Simulation summary

## ScGe2SbSe5 [Cm]
PBEsol results
bulk modulus B_0: 47 GPa

## ZrTi2CuIn2 [I4/mmm]
PBEsol results
bulk modulus B_0: 114 GPa

## YScO2S [P4mm]
PET-OMat-S (machine-learned potential) results
bulk modulus B_0: 97 GPa

## Y3PdAg2 [P-3m1]
PBEsol results
bulk modulus B_0: 83 GPa

## GaAlBSb3 [C2221]
PET-MAD-S 1.6 (machine-learned potential) results
bulk modulus B_0: 64 GPa

## LiAgAl2S4 [I-42m]
vdW-DF2 results
bulk modulus B_0: 52 GPa

## Li3YAs2 [P-3m1]
HSE06 results
bulk modulus B_0: 59 GPa

## Zr2AgIn [Pmmm]
PBEsol results
bulk modulus B_0: 111 GPa

## NbW2CN2 [Cm]
SevenNet-0 (machine-learned potential) results
bulk modulus B_0: 331 GPa

## PtAgCu2 [P4mm]
PBEsol results
bulk modulus B_0: 176 GPa

## PbGe3O8 [Cmmm]
r2SCAN results
bulk modulus B_0: 218 GPa

## Ta8ZrNb [P-1]
MACE-MPA-0 (machine-learned potential) results
bulk modulus B_0: 167 GPa

## Ta2TiN3 [P-62c]
PET-OMat-S (machine-learned potential) results
bulk modulus B_0: 272 GPa

## Sc2In2N [R-3m]
MACE-MPA-0 (machine-learned potential) results
bulk modulus B_0: 83 GPa

## Co8N [Fm-3m]
MACE-MPA-0 (machine-learned potential) results
bulk modulus B_0: 185 GPa

## Fr2AsIBr4 [I4mm]
PBEsol results
bulk modulus B_0: 10 GPa

## CsRbLi4P2 [Pmm2]
PBEsol results
bulk modulus B_0: 22 GPa

## Na2TiCrS4 [P2/m]
PBEsol results
remark: doubtful
bulk modulus B_0: 62 GPa

## CsRbGa2S4 [C2]
PBEsol results
bulk modulus B_0: 16 GPa

## Zr6Ga2FeN3 [C2/m]
PBEsol results
bulk modulus B_0: 150 GPa

## Au3In4 [Cmmm]
PBEsol results
bulk modulus B_0: 64 GPa

## Hf3CN2 [P-3m1]
PET-OMAD-S (machine-learned potential) results
bulk modulus B_0: 252 GPa

## Ta2Ti3Ir [R-3m]
SevenNet-0 (machine-learned potential) results
bulk modulus B_0: 162 GPa

## Zr2PdAu3Al2 [P3m1]
PBEsol results
bulk modulus B_0: 155 GPa